First-principles data

Compound	Symmetry	System	Theory	Result	measured
AgAuCl6	R-3, No. 148	-1.5% biaxial strain parallel to (0001), zero out-of-plane strain	N12	min. optical phonon freq. at Γ (imag. as negative) 71.48 cm-1	-
GeO2	I-4m2	-	HISS	calculated bandgap 7.04 eV	GeO2 (rutile, P42/mnm): band gap = 4.6 eV